crystal, symmetry, system, theory, result
tetragonal YScAs, "P4/nmm, no. 129", "(101) facet, 10.8 Å thick layer", HSE, density of states within about 0.2 eV of the Fermi level 0.736 states/eV per atom
tetragonal Pt₂NiZn, "I4/mmm, no. 139", "(100) facet, 7.8 Å thick layer", AM05, density of states within about 0.2 eV of the Fermi level 1.083 states/eV per atom; spin polarisation near the Fermi level -42.69 %; largest spin moment on one atom 0.675 μB